DFT results

[PBE+SOC] GeSnMgO3 in Pmm2, external pressure of 12 GPa: calculated minimum direct energy gap = 0.548 eV
[GW (G₀W₀@PBE)] ZrO2 in P42/nmc, +1% biaxial strain in the (001) plane: calculated energy gap = 5.25 eV [experimental value: unstrained ZrO2 (tetragonal, P42/nmc): band gap = 5.8 eV]
[PBEsol] VAu4O4 in I-42m, uniaxial [001] strain of +3%, laterally clamped: average nearest-neighbor distance ⟨dNN⟩ = 1.970 Å, shortest O–X distance (X in the first shell) = 1.736 Å, maximum first-shell bond length around oxygen = 1.736 Å
[rVV10] Ca2Hg2AsSb in P4mm: density of states within about 0.2 eV of the Fermi energy = 0.148 states/eV per atom
[vdW-DF2] CuTa in R-3m: calculated energy gap = 0.00 eV
[PBE] ZrTiSnTe6, sheet: density of states within about 0.2 eV of the Fermi energy = 0.431 states/eV per atom
[r²SCAN] γ-WO3, biaxially strained by +2% in the (001) plane (remark: doubtful): hole eff. mass (directional harmonic avg.) = 1.822 m₀
[PBE] face-centered cubic Mo (remark: doubtful: the cell is unstable against strain in DFT): elastic constant C11 = 108.6 GPa, elastic constant C12 = 307.1 GPa, elastic constant C44 = -8.49 GPa
[PBEsol] Ag5CdPb2 in Pmm2, on the lattice of Ag5CdSn2: average nearest-neighbor distance ⟨dNN⟩ = 2.880 Å, average Pb-site bond length (12 nearest neighbors) = 3.005 Å
[PBEsol] Sn3VS8 in P2/m, -2.4% strain applied along the [010] axis: density of states within about 0.4 eV of the Fermi energy = 0.318 states/eV per atom, spin polarisation in the vicinity of the Fermi level = 42.26 %, maximum local spin moment = 0.684 Bohr magnetons
[LDA] Ge4SSeTe2 in Pm, external pressure of 3 GPa: calculated energy gap = 0.00 eV
[LDA] LiLaP2O7 in I-4m2, on the lattice of LiLaSb2O7: average nearest-neighbor distance ⟨dNN⟩ = 1.887 Å, average P-site bond length (6 nearest neighbors) = 1.893 Å